Simulation summary

LaCuSnS$_3$ [#63]
functional: r2SCAN shifted to the HSE06 gap
calculated absorption onset relative to the band gap: 0.30 eV
energy at which direct absorption first reaches 10 per micrometre: 2.89 eV
α$_{dir}$(589 nm): 0.00 per μm
ideal solar cell efficiency η (thickness L = 0.5 μm, direct absorption): 14.9 %